First-principles data

(Sr, Ta)-codoped t-Hf0.5Zr0.5O2 (P42/nmc) with dopants on 6.25% and 12.5% of cation sites, respectively, no applied stress, one SQS realization with cell contents Hf13Zr13Ta4Sr2O64 / HSE06 (remark: not checked against measurements; the tetragonal cell is distorted, and is tetragonal only on average) / mean optical dielectric constant: 4.61
monoclinic (P21/c) HfO2 with Al on 3.12% of the cation sites and H on 1.56% of the anion sites, stress-free, one quasi-random Hf31AlO63H cell / r²SCAN (remark: not checked against measurements) / mean optical dielectric constant: 4.51
P21/c Hf0.5Zr0.5O2 with 12.5% of the cations replaced by Sc and 6.25% by W, no applied stress, one SQS realization with cell contents Hf13Zr13Sc4W2O64 / HSE06 (remark: not checked against measurements) / mean optical dielectric constant: 4.47
tetragonal (P42/nmc) HfO2 with Ba on 3.12% of the cation sites and Mo on 3.12% of the cation sites, stress-free, one quasi-random Hf30BaMoO64 cell / r²SCAN (remark: not checked against measurements; the tetragonal cell is distorted, and is tetragonal only on average) / mean optical dielectric constant: 4.75
tetragonal (P42/nmc) Hf0.5Zr0.5O2 with Na on 6.25% of the cation sites and compensating vacancies on 4.69% of the O sites, stress-free, one quasi-random Hf15Zr15Na2O61 cell / r2SCAN+rVV10 (remark: not checked against measurements; the tetragonal cell is distorted, and is tetragonal only on average) / mean optical dielectric constant: 4.75
(Ga, P)-codoped t-Hf0.5Zr0.5O2 (P42/nmc) with dopants on 3.12% and 3.12% of cation sites, respectively, no applied stress, one SQS realization with cell contents Hf15Zr15GaPO64 / LDA (remark: not checked against measurements) / mean optical dielectric constant: 5.30
tetragonal P42/nmc HfO2 with La substituting 6.25% of the cation sites and charge-compensating vacancies on 1.56% of the O sites, polar-phase (111) in-plane lattice, ε_∥ = +3%, this phase in its lowest-energy epitaxial orientation, single quasirandom Hf30La2O63 supercell / r²SCAN (remark: not checked against measurements; the tetragonal cell is distorted, and is tetragonal only on average) / mean optical dielectric constant: 4.60
monoclinic (P21/c) ZrO2 with Al on 12.5% of the cation sites and compensating vacancies on 3.12% of the O sites, with the dopants filling adjacent cation planes in turn, normal to the polar phase's c axis, stress-free, Zr28Al4O62 cell / r²SCAN (remark: not checked against measurements; the monoclinic phase is strongly distorted) / mean optical dielectric constant: 4.58
tetragonal (P42/nmc) HfO2 with Lu on 6.25% of the cation sites and compensating vacancies on 1.56% of the O sites, clamped to the polar phase's (001) plane at +2% biaxial strain, in its own lowest orientation, one quasi-random Hf30Lu2O63 cell / LDA (remark: not checked against measurements; the tetragonal cell is distorted, and is tetragonal only on average) / mean optical dielectric constant: 4.97
tetragonal P42/nmc Hf0.75Zr0.25O2 with Sc substituting 12.5% of the cation sites and charge-compensating vacancies on 3.12% of the O sites, no applied stress, one SQS realization with cell contents Hf21Zr7Sc4O62 / r2SCAN+rVV10 (remark: not checked against measurements) / mean optical dielectric constant: 4.80
tetragonal polymorph of Hf0.75Zr0.25O2 (P42/nmc) with titanium replacing 3.12% of the host cations, no applied stress, one SQS realization with cell contents Hf23Zr8TiO64 / LDA (remark: not checked against measurements) / mean optical dielectric constant: 5.37
tetragonal P42/nmc Hf0.75Zr0.25O2 with Ca substituting 3.12% of the cation sites and charge-compensating vacancies on 1.56% of the O sites, no applied stress, one SQS realization with cell contents Hf23Zr8CaO63 / PBEsol (remark: not checked against measurements) / mean optical dielectric constant: 5.22
tetragonal (P42/nmc) Hf0.5Zr0.5O2 with Ba on 6.25% of the cation sites and compensating vacancies on 3.12% of the O sites, clamped to the polar phase's (001) plane at 0% biaxial strain, in its own lowest orientation, one quasi-random Hf15Zr15Ba2O62 cell / LDA (remark: not checked against measurements; the tetragonal cell is distorted, and is tetragonal only on average) / mean optical dielectric constant: 5.25